When InGaZnO$_4$ (R3m) doped with tungsten to 4.9×10²⁰ atoms/cm³ (4% of the gallium sites) (crystal with Ga and Zn in separate layers, periodic array of neutral dopants, at the undoped r2SCAN lattice, site symmetry 3m, no spin-orbit coupling) is calculated with LAK on r²SCAN geometries (remark: not checked against measurements; another form is close in energy, and other methods may prefer it), the mean energy of the lowest minority-spin W d level in the conduction band (above the valence band edge) is 4.40 eV, the bottom of the lowest minority-spin W d level in the conduction band (above the valence band edge) is 4.30 eV, the top of the lowest minority-spin W d level in the conduction band (above the valence band edge) is 4.44 eV, the filling of the lowest minority-spin W d level in the conduction band is 0.0 % and the share on W of the lowest minority-spin W d level in the conduction band is 54 %.
When rutile GeO2 (P42/mnm) with W on 4.17% of the Ge sites (1.5×10²¹ cm⁻³) (periodic array of neutral dopants, at the undoped r2SCAN lattice, site symmetry mmm, no spin-orbit coupling) is calculated with TASK on r²SCAN geometries (remark: not checked against measurements; another form is close in energy, and other methods may prefer it), the mean energy of the lowest minority-spin W d level in the conduction band (above the valence band edge) is 5.03 eV, the bottom of the lowest minority-spin W d level in the conduction band (above the valence band edge) is 4.94 eV, the top of the lowest minority-spin W d level in the conduction band (above the valence band edge) is 5.09 eV, the filling of the lowest minority-spin W d level in the conduction band is 0.0 % and the share on W of the lowest minority-spin W d level in the conduction band is 65 %.